Crystal; Space group; Functional; Result
rhombohedral Ba3 Cd1 O6 Pt1; R-3c, no. 167; r2SCAN meta-GGA; "number of 2p electrons per oxygen atom in filled states 5.2; centre of gravity of the occupied O 2p states with respect to the top of the valence band -2.51 eV"
triclinic C15H11CrNO3; P-1, no. 2; r²SCAN+rVV10; "number of 2p electrons per carbon atom in filled states 2.7; centre of gravity of the occupied C 2p states with respect to the top of the valence band -5.48 eV; number of 2p electrons per oxygen atom in filled states 4.5; centre of gravity of the occupied O 2p states with respect to the top of the valence band -6.10 eV"
trigonal K1 Na1 O4 S1; P-3m1, no. 164; r2SCAN meta-GGA; "number of 3p electrons per potassium atom in filled states 6.0; centre of gravity of the occupied K 3p states with respect to the top of the valence band -11.01 eV; number of 3p electrons per sulfur atom in filled states 1.2; centre of gravity of the occupied S 3p states with respect to the top of the valence band -5.74 eV; number of 2p electrons per oxygen atom in filled states 5.0; centre of gravity of the occupied O 2p states with respect to the top of the valence band -2.46 eV"
Ce2Zn5Sn; Cmcm; r2SCAN meta-GGA; "number of 5s electrons per tin atom in filled states 1.4; Sn 5s-band center vs. E_F (occupied states) -7.50 eV; number of 5p electrons per tin atom in filled states 3.4; Sn 5p-band center vs. E_F (occupied states) -2.11 eV"
La3RuAg2; Immm; r2SCAN meta-GGA; "number of 5d electrons per lanthanum atom in filled states 2.1; La 5d-band center vs. E_F (occupied states) -1.75 eV; number of 4f electrons per lanthanum atom in filled states 0.2; La 4f-band center vs. E_F (occupied states) -1.59 eV; number of 4d electrons per ruthenium atom in filled states 7.4; Ru 4d-band center vs. E_F (occupied states) -1.90 eV"
monoclinic Ce1 Pb1 Se4 Tl2; P2/m, no. 10; r²SCAN+rVV10; "number of 5d electrons per cerium atom in filled states 2.1; number of 4f electrons per cerium atom in filled states 1.0; centre of gravity of the occupied Ce 4f states with respect to the top of the valence band -1.27 eV; number of 4p electrons per selenium atom in filled states 4.5; centre of gravity of the occupied Se 4p states with respect to the top of the valence band -2.25 eV"
orthorhombic Ge6 La1 Mn6; Amm2, no. 38; r2SCAN meta-GGA; "number of 4s electrons per germanium atom in filled states 1.5; Ge 4s-band center vs. E_F (occupied states) -8.92 eV; number of 4p electrons per germanium atom in filled states 3.0; Ge 4p-band center vs. E_F (occupied states) -3.39 eV"
orthorhombic Ba2 Ge1 Pt1; Amm2, no. 38; r2SCAN meta-GGA; "number of 5p electrons per barium atom in filled states 6.0; Ba 5p-band center vs. E_F (occupied states) -14.13 eV; number of 5d electrons per platinum atom in filled states 9.3; Pt 5d-band center vs. E_F (occupied states) -3.00 eV; number of 4s electrons per germanium atom in filled states 1.7; Ge 4s-band center vs. E_F (occupied states) -8.24 eV"
BiNiB3O7; Aem2; r²SCAN+U; "number of 2p electrons per boron atom in filled states 1.0; centre of gravity of the occupied B 2p states with respect to the top of the valence band -6.14 eV; number of 2p electrons per oxygen atom in filled states 5.0; centre of gravity of the occupied O 2p states with respect to the top of the valence band -3.83 eV"
La2Au3Zn4In; P-4m2; r2SCAN meta-GGA; "number of 3d electrons per zinc atom in filled states 10; Zn 3d-band center vs. E_F (occupied states) -7.45 eV; number of 5s electrons per indium atom in filled states 1.4; In 5s-band center vs. E_F (occupied states) -5.76 eV; number of 5p electrons per indium atom in filled states 2.9; In 5p-band center vs. E_F (occupied states) -2.75 eV"
rhombohedral S1 Tl2; R3, no. 146; r²SCAN+rVV10; "number of 6s electrons per thallium atom in filled states 1.7; centre of gravity of the occupied Tl 6s states with respect to the top of the valence band -4.78 eV; number of 6p electrons per thallium atom in filled states 1.1; number of 3p electrons per sulfur atom in filled states 4.6; centre of gravity of the occupied S 3p states with respect to the top of the valence band -2.27 eV"
tetragonal Ge2 Ru2 Yb1; I4/mmm, no. 139; r2SCAN meta-GGA; "number of 4s electrons per germanium atom in filled states 1.2; Ge 4s-band center vs. E_F (occupied states) -9.24 eV; number of 4p electrons per germanium atom in filled states 2.7; Ge 4p-band center vs. E_F (occupied states) -3.46 eV"
MgCoIrGa; F-43m; r2SCAN meta-GGA; "number of 3d electrons per cobalt atom in filled states 7.9; Co 3d-band center vs. E_F (occupied states) -1.75 eV; number of 5d electrons per iridium atom in filled states 8.4; Ir 5d-band center vs. E_F (occupied states) -2.70 eV; number of 4s electrons per gallium atom in filled states 1.3; Ga 4s-band center vs. E_F (occupied states) -7.52 eV"
trigonal Cl9 Mg2 Pu1 Rb3; P-3m1, no. 164; r²SCAN+U; "number of 4p electrons per rubidium atom in filled states 6.0; centre of gravity of the occupied Rb 4p states with respect to the top of the valence band -13.47 eV; number of 6d electrons per plutonium atom in filled states 1.0; centre of gravity of the occupied Pu 6d states with respect to the top of the valence band -6.26 eV; number of 5f electrons per plutonium atom in filled states 6.0; centre of gravity of the occupied Pu 5f states with respect to the top of the valence band -0.38 eV"
rhombohedral Al2 Ca2 Cu15; R-3m, no. 166; r2SCAN meta-GGA; "number of 3d electrons per copper atom in filled states 9.8; Cu 3d-band center vs. E_F (occupied states) -3.13 eV; number of 3p electrons per aluminum atom in filled states 2.7; Al 3p-band center vs. E_F (occupied states) -3.93 eV"
monoclinic Cu1 S3 Sc1 Tl1; P2_1/m, no. 11; r2SCAN meta-GGA; "number of 6s electrons per thallium atom in filled states 1.9; Tl 6s-band center vs. E_F (occupied states) -4.09 eV; number of 6p electrons per thallium atom in filled states 0.9; number of 3d electrons per copper atom in filled states 9.5; Cu 3d-band center vs. E_F (occupied states) -2.63 eV; number of 3d electrons per scandium atom in filled states 1.6"
K2ZnP4O12; Cc; r2SCAN meta-GGA; "number of 2p electrons per oxygen atom in filled states 5.1; centre of gravity of the occupied O 2p states with respect to the top of the valence band -2.78 eV"
monoclinic Ba2 In3 Zn1; Cm, no. 8; r2SCAN meta-GGA; "number of 5p electrons per indium atom in filled states 2.7; In 5p-band center vs. E_F (occupied states) -1.79 eV"
trigonal Ag3 C6 Cd1 N6 Rb1; P312, no. 149; r2SCAN meta-GGA; "number of 2p electrons per carbon atom in filled states 2.5; centre of gravity of the occupied C 2p states with respect to the top of the valence band -3.31 eV; number of 2p electrons per nitrogen atom in filled states 3.7; centre of gravity of the occupied N 2p states with respect to the top of the valence band -3.31 eV"
triclinic As1 Cu1 Ni2 O6; P1, no. 1; r²SCAN+U; "number of 3d electrons per copper atom in filled states 9.2; centre of gravity of the occupied Cu 3d states with respect to the top of the valence band -3.63 eV; number of 3d electrons per nickel atom in filled states 8.1; centre of gravity of the occupied Ni 3d states with respect to the top of the valence band -3.12 eV; number of 4s electrons per arsenic atom in filled states 0.7; centre of gravity of the occupied As 4s states with respect to the top of the valence band -9.93 eV"
orthorhombic Te2 Y3 Zn1; Immm, no. 71; r²SCAN+rVV10; "number of 4d electrons per yttrium atom in filled states 2.3; Y 4d-band center vs. E_F (occupied states) -2.10 eV; number of 3d electrons per zinc atom in filled states 9.9; Zn 3d-band center vs. E_F (occupied states) -6.93 eV; number of 5s electrons per tellurium atom in filled states 1.6; Te 5s-band center vs. E_F (occupied states) -12.20 eV"
tetragonal Ag2 Ge1 Hg1 Te4; I-42m, no. 121; r²SCAN+rVV10; "number of 4d electrons per silver atom in filled states 9.9; Ag 4d-band center vs. E_F (occupied states) -4.18 eV; number of 5d electrons per mercury atom in filled states 10; Hg 5d-band center vs. E_F (occupied states) -7.20 eV; number of 4s electrons per germanium atom in filled states 1.4; Ge 4s-band center vs. E_F (occupied states) -9.73 eV"
monoclinic Al1 Ni1; C2/m, no. 12; r2SCAN meta-GGA; "number of 3d electrons per nickel atom in filled states 8.9; Ni 3d-band center vs. E_F (occupied states) -2.23 eV; number of 3p electrons per aluminum atom in filled states 2.4; Al 3p-band center vs. E_F (occupied states) -4.40 eV"
tetragonal Ge2 Pt1 Ru1 Y1; I-4m2, no. 119; r2SCAN meta-GGA; "number of 4s electrons per germanium atom in filled states 1.3; Ge 4s-band center vs. E_F (occupied states) -9.92 eV; number of 4p electrons per germanium atom in filled states 2.9; Ge 4p-band center vs. E_F (occupied states) -4.29 eV"